Calculated properties

Q: What does hybrid DFT (HSE06) give for an O vacancy in amorphous InGaZnO4 of low density (4.75 g/cm³) (168-atom sample no. 2, Fermi level at the conduction band minimum, against ½O2) (remark: a learned potential made the glass; not checked against measurements)?
A: The E_form (q = +2, most stable site) is 3.05 eV and the E_form (q = 0, most stable site) is 2.47 eV.